* rhombohedral MgHf2 (space group R-3m, rhombohedral): PET-MAD-S 1.6 (machine-learned potential) enthalpy of formation 0.07 eV per atom
* monoclinic Pt2SnGeO2 (space group Pc, monoclinic), 2:2 superlattice: HSE06 hybrid DFT enthalpy of formation -0.77 eV per atom
* hexagonal Co5Cu (space group P-6m2, hexagonal): SevenNet-l3i5 (machine-learned potential) enthalpy of formation 0.01 eV per atom
* BaSrNi2Zn2Si4 (space group C222): HSE06 hybrid DFT enthalpy of formation -0.33 eV per atom
* orthorhombic IrIn4 (space group Fmmm, orthorhombic): HSE06 hybrid DFT (remark: doubtful: it includes the strain energy of another functional's geometry) enthalpy of formation -0.13 eV per atom
* TiBr2I2 (space group Cmmm): PET-OMat-S+D3(BJ) (machine-learned potential) enthalpy of formation -1.20 eV per atom
* orthorhombic Nb2AgRuIr2Cu2 (space group Pmmm, orthorhombic), 1:1 superlattice: DFT (PBEsol) enthalpy of formation -0.09 eV per atom
* tetragonal Hf2Cu3 (space group P4/nmm, tetragonal): DFT (PBEsol) enthalpy of formation -0.15 eV per atom